{"formula": "HgIn4Se3", "sg": "Pmn2_1", "case": "(010)-oriented surface, t_film = 8.0 Å", "xc": "DFT (r2SCAN)", "IP [eV]": 4.22}
{"formula": "Cl2Ti", "case": "2D form", "xc": "DFT (r2SCAN)", "IP [eV]": 4.38}
{"formula": "ordered NbMoS1.5Se2.5", "sg": "Cm", "case": "2D form, 1-layer slab", "xc": "r2SCAN+D3(BJ)", "remark": "doubtful", "IP [eV]": 5.88}
{"formula": "N3Sr2Ta", "sg": "C2/c", "case": "(001)-oriented surface, t_film = 18.7 Å", "xc": "DFT (PBEsol)", "IP [eV]": 4.09}
{"formula": "BiIn3Te6", "case": "2D form", "xc": "DFT (r2SCAN)", "IP [eV]": 4.68}
{"formula": "KTlCu2Cl4", "sg": "I222", "case": "(010) surface, 11.0 Å film", "xc": "DFT (r2SCAN)", "IP [eV]": 5.90}
{"formula": "ordered Ga0.6Al0.4P0.2As0.8", "sg": "Cm", "case": "(010)-oriented surface, t_film = 8.0 Å", "xc": "hybrid DFT (HSE06)", "IP [eV]": 5.68}
{"formula": "ordered HfS1.5Se0.5", "sg": "Pm", "case": "2D form, 1-layer slab", "xc": "HISS+SOC", "IP [eV]": 6.91}
{"formula": "Cd2Zn3S4Se", "sg": "Imm2", "case": "(100) surface, 7.9 Å film", "xc": "hybrid DFT (HSE06)", "IP [eV]": 6.50}
{"formula": "AgAlSe4Zn2", "sg": "I-42m", "case": "(100)-oriented surface, t_film = 14.4 Å", "xc": "PBEsol+D3(BJ)", "IP [eV]": 5.74}
{"formula": "NaN3", "sg": "R-3m", "case": "(10-10) surface, 5.3 Å film", "xc": "DFT (LDA)", "IP [eV]": 4.50}
{"formula": "BiSe4Tl5", "sg": "C2/m", "case": "(010)-oriented surface, t_film = 6.4 Å", "xc": "DFT (PBEsol)", "IP [eV]": 4.21}
{"formula": "O2SnZn", "sg": "P-1", "case": "(001)-oriented surface, t_film = 4.4 Å", "xc": "HLE16", "IP [eV]": 6.60}
{"formula": "LaPTe", "sg": "Pnma", "case": "(010)-oriented surface, t_film = 4.0 Å", "xc": "r2SCAN+D4", "IP [eV]": 5.36}
{"formula": "CsBr3", "sg": "Pnma", "case": "(010) surface, 13.1 Å film", "xc": "DFT (LDA)", "IP [eV]": 6.26}
{"formula": "Sb6SeTe8", "sg": "C2/m", "case": "2D form, 1-layer slab", "xc": "HISS", "IP [eV]": 5.32}